Computed values

monoclinic RbNa2Tl3Cl6 (C2/m); r2SCAN+rVV10; number of 4p electrons per rubidium atom in filled states 6.0; Rb 4p-band center vs. VBM (occupied states) -9.20 eV; number of 6s electrons per thallium atom in filled states 1.9; Tl 6s-band center vs. VBM (occupied states) -3.21 eV; number of 6p electrons per thallium atom in filled states 0.8; number of 3p electrons per chlorine atom in filled states 5.6
tetragonal CrRuGa (I4mm); DFT-r2SCAN; number of 4p electrons per gallium atom in filled states 2.2; gallium 4p band centre (filled states only, Fermi level at zero) -3.86 eV
orthorhombic Y4GaSbS9 (Aea2); DFT-r2SCAN; number of 4d electrons per yttrium atom in filled states 1.7; number of 4s electrons per gallium atom in filled states 0.9; Ga 4s-band center vs. VBM (occupied states) -7.49 eV; number of 4p electrons per gallium atom in filled states 1.7; number of 5s electrons per antimony atom in filled states 1.8; Sb 5s-band center vs. VBM (occupied states) -7.95 eV
Nb5Pd (Cmmm); DFT-r2SCAN; number of 4d electrons per niobium atom in filled states 4.2; niobium 4d band centre (filled states only, Fermi level at zero) -1.90 eV; number of 4d electrons per palladium atom in filled states 9.1; palladium 4d band centre (filled states only, Fermi level at zero) -3.93 eV
Ba3Au2P4 (C2/m); r2SCAN+rVV10; number of 5p electrons per barium atom in filled states 6.0; barium 5p band centre (filled states only, Fermi level at zero) -14.05 eV; number of 5d electrons per gold atom in filled states 9.6; gold 5d band centre (filled states only, Fermi level at zero) -5.63 eV; number of 3p electrons per phosphorus atom in filled states 4.1; phosphorus 3p band centre (filled states only, Fermi level at zero) -3.89 eV
monoclinic Ge2ON2 (Cc); DFT-r2SCAN; number of 2p electrons per nitrogen atom in filled states 4.4; N 2p-band center vs. VBM (occupied states) -2.86 eV
double perovskite NaLa2OsO6; DFT-r2SCAN; number of 5d electrons per lanthanum atom in filled states 1.1; La 5d-band center vs. VBM (occupied states) -3.85 eV; number of 4f electrons per lanthanum atom in filled states 0.2; La 4f-band center vs. VBM (occupied states) -2.86 eV; number of 5d electrons per osmium atom in filled states 5.2; Os 5d-band center vs. VBM (occupied states) -4.35 eV
C10H8I2N2O2Pb (C2/c); r2SCAN+rVV10; number of 5p electrons per iodine atom in filled states 5.5; I 5p-band center vs. VBM (occupied states) -0.84 eV
orthorhombic V6ZnGa (Amm2); DFT-r2SCAN; number of 4p electrons per gallium atom in filled states 2.9; gallium 4p band centre (filled states only, Fermi level at zero) -2.79 eV
cubic YMgPdIn (F-43m); DFT-r2SCAN; number of 4d electrons per yttrium atom in filled states 2.3; yttrium 4d band centre (filled states only, Fermi level at zero) -2.04 eV; number of 4d electrons per palladium atom in filled states 9.4; palladium 4d band centre (filled states only, Fermi level at zero) -2.77 eV; number of 5s electrons per indium atom in filled states 1.3; indium 5s band centre (filled states only, Fermi level at zero) -5.77 eV
Ga3AlN4 (P-43m); DFT-r2SCAN; number of 4s electrons per gallium atom in filled states 0.7; Ga 4s-band center vs. VBM (occupied states) -7.06 eV; number of 4p electrons per gallium atom in filled states 1.0; Ga 4p-band center vs. VBM (occupied states) -3.12 eV; number of 3p electrons per aluminum atom in filled states 0.8; Al 3p-band center vs. VBM (occupied states) -3.27 eV
monoclinic IrBr3Cl (Cc); r2SCAN+rVV10; number of 5d electrons per iridium atom in filled states 7.4; iridium 5d band centre (filled states only, Fermi level at zero) -3.14 eV; number of 4p electrons per bromine atom in filled states 5.1; bromine 4p band centre (filled states only, Fermi level at zero) -2.99 eV; number of 3p electrons per chlorine atom in filled states 5.3; chlorine 3p band centre (filled states only, Fermi level at zero) -2.58 eV
CsNH2SO3 (P21/c); DFT-r2SCAN; number of 3p electrons per sulfur atom in filled states 1.3; S 3p-band center vs. VBM (occupied states) -6.06 eV; number of 2p electrons per oxygen atom in filled states 4.9; O 2p-band center vs. VBM (occupied states) -2.53 eV
Sr2ScSbO6 (C2/m); DFT-r2SCAN; number of 2p electrons per oxygen atom in filled states 5.2; O 2p-band center vs. VBM (occupied states) -1.84 eV
Tl2CdCl2F2 (I4/mmm); DFT-r2SCAN; number of 3p electrons per chlorine atom in filled states 5.5; Cl 3p-band center vs. VBM (occupied states) -1.75 eV; number of 2p electrons per fluorine atom in filled states 5.7; F 2p-band center vs. VBM (occupied states) -3.02 eV
tetragonal YNi4B2 (P4_2/mnm); DFT-r2SCAN; number of 4d electrons per yttrium atom in filled states 2.3; yttrium 4d band centre (filled states only, Fermi level at zero) -3.47 eV; number of 3d electrons per nickel atom in filled states 8.8; nickel 3d band centre (filled states only, Fermi level at zero) -2.29 eV; number of 2p electrons per boron atom in filled states 2.7; boron 2p band centre (filled states only, Fermi level at zero) -3.76 eV
La6Ir3Sn (P21/m); DFT-r2SCAN; number of 5d electrons per lanthanum atom in filled states 2.1; lanthanum 5d band centre (filled states only, Fermi level at zero) -2.20 eV; number of 4f electrons per lanthanum atom in filled states 0.2; lanthanum 4f band centre (filled states only, Fermi level at zero) -2.11 eV; number of 5d electrons per iridium atom in filled states 8.0; iridium 5d band centre (filled states only, Fermi level at zero) -2.66 eV
monoclinic CdInO(AsO4) (C2/c); DFT-r2SCAN; number of 4s electrons per arsenic atom in filled states 0.5; As 4s-band center vs. VBM (occupied states) -8.72 eV; number of 4p electrons per arsenic atom in filled states 1.2; As 4p-band center vs. VBM (occupied states) -4.95 eV; number of 2p electrons per oxygen atom in filled states 5.0; O 2p-band center vs. VBM (occupied states) -2.53 eV
SrMgSn2 (Pnma); DFT-r2SCAN; number of 5s electrons per tin atom in filled states 1.6; tin 5s band centre (filled states only, Fermi level at zero) -7.78 eV; number of 5p electrons per tin atom in filled states 3.5; tin 5p band centre (filled states only, Fermi level at zero) -2.67 eV
hexagonal CsV3O6(TeO3)2 (P6_3); DFT-r2SCAN; number of 5p electrons per cesium atom in filled states 6.0; Cs 5p-band center vs. VBM (occupied states) -5.88 eV; number of 3d electrons per vanadium atom in filled states 2.9; V 3d-band center vs. VBM (occupied states) -3.17 eV; number of 5s electrons per tellurium atom in filled states 1.3; Te 5s-band center vs. VBM (occupied states) -7.85 eV
triclinic C9H8O4 (P-1); r2SCAN+rVV10; number of 2p electrons per carbon atom in filled states 2.6; C 2p-band center vs. VBM (occupied states) -4.85 eV; number of 1s electrons per hydrogen atom in filled states 0.7; H 1s-band center vs. VBM (occupied states) -5.33 eV; number of 2p electrons per oxygen atom in filled states 4.4; O 2p-band center vs. VBM (occupied states) -3.94 eV
rhombohedral Nb3Sb(PO4)6 (R3); DFT-r2SCAN; number of 4d electrons per niobium atom in filled states 2.5; Nb 4d-band center vs. VBM (occupied states) -6.02 eV; number of 5s electrons per antimony atom in filled states 1.8; Sb 5s-band center vs. VBM (occupied states) -5.30 eV; number of 5p electrons per antimony atom in filled states 1.2; Sb 5p-band center vs. VBM (occupied states) -6.07 eV
La3Fe4Ga4 (I-43m); DFT-r2SCAN; number of 4s electrons per gallium atom in filled states 1.3; gallium 4s band centre (filled states only, Fermi level at zero) -6.36 eV; number of 4p electrons per gallium atom in filled states 2.4; gallium 4p band centre (filled states only, Fermi level at zero) -1.98 eV
orthorhombic Ba6Ir2In (Immm); DFT-r2SCAN; number of 5p electrons per indium atom in filled states 3.2; indium 5p band centre (filled states only, Fermi level at zero) -0.71 eV